TaHg3 (Pm-3m) was studied in SevenNet-0 (machine-learned potential), where its elastic stiffness coefficient c11 equals 124.2 GPa, its elastic stiffness coefficient c12 equals 109.2 GPa and its elastic stiffness coefficient c44 equals -15.92 GPa.
tetragonal CdSe2Sn (P4/mmm) (-2.4% uniaxial deformation along [001]) was studied in r2SCAN, where its average volume per atom equals 24.6 Å^3/atom.
Within PBE, K6O2BrI (P4/mmm) (remark: without LO-TO splitting) is found to have a highest phonon wavenumber at q = 0 (without LO–TO splitting) of 297 cm^-1.
Within PBE, hexagonal CNTa2 (P-6m2) (-1.2% uniaxial deformation along [0001]) (remark: without LO-TO splitting) is found to have a highest phonon wavenumber at q = 0 (without LO–TO splitting) of 688 cm^-1.